DFT results

orthorhombic magnesium gallium oxide MgGa$_{2}$O$_{4}$ in Cmce by HSE -> calculated E$_{g}$ 3.77 eV
orthorhombic magnesium indium tin nitride MgIn$_{2}$SnN$_{4}$ in Pmm2 by HISS -> calculated E$_{g}$ 1.47 eV
trigonal ZrTaSe$_{2}$Te$_{2}$ in P-3m1, under 1.5 GPa by rVV10 -> calculated E$_{g}$ 0.00 eV
tetragonal magnesium nickel boride MgNi$_{2}$B$_{2}$ in I4/mmm by r²SCAN -> calculated E$_{g}$ 0.00 eV
tetragonal Ag-Ni-Au compound Ag$_{2}$NiAu in P4/mmm, under 6 GPa by HSE -> calculated E$_{g}$ 0.00 eV
monoclinic ZrGe$_{2}$Si$_{3}$N$_{8}$ in Pm by GGA-PBEsol -> calculated E$_{g}$ 2.41 eV
rhombohedral MgBe$_{4}$SSe$_{4}$ in R3m, under biaxial strain of +3% in the (10-10) plane by GW (G0W0@r2SCAN) -> calculated E$_{g}$ 3.21 eV
monoclinic BeCu$_{2}$SiTeSe$_{3}$ in Cm by SCAN0 -> calculated E$_{g}$ 2.07 eV
monoclinic Sc$_{4}$SbTe$_{4}$ in C2/m, +2% [001] uniaxial strain by GGA-PBEsol -> calculated E$_{g}$ 0.00 eV
monoclinic Ru-Cu-Al compound Ru$_{2}$CuAl$_{6}$ in C2/m, +1.2% [100] uniaxial strain by r²SCAN -> calculated E$_{g}$ 0.00 eV
tetragonal iron gallium phosphide Fe$_{8}$GaP$_{4}$ in I4/m by HSE -> calculated E$_{g}$ 0.00 eV
monoclinic C$_{16}$H$_{6}$S$_{6}$ in C2/c, under 1 GPa by rev-vdW-DF2 -> calculated E$_{g}$ 1.37 eV